First-principles data

When KMgP (P4/nmm, tetragonal) is calculated with DFT (r2SCAN), the calculated density is 2.10 g cm⁻³, the energy relative to competing phases is -168 meV atom⁻¹ and the cohesive energy of the solid is 2.80 eV per atom. We ran DFT (r2SCAN) on NaTi2Cd2C (P63/mmc) and found that its calculated band-gap energy is 0.00 eV. When Cd3Sb2 (P42/nmc, tetragonal) is calculated with r2SCAN+rVV10, the net spin moment is 0.00 μ_B/atom. We ran r2SCAN+rVV10 on Rb2Tl2In (P1, triclinic) and found that its volume per atom is 37.9 Å3/atom.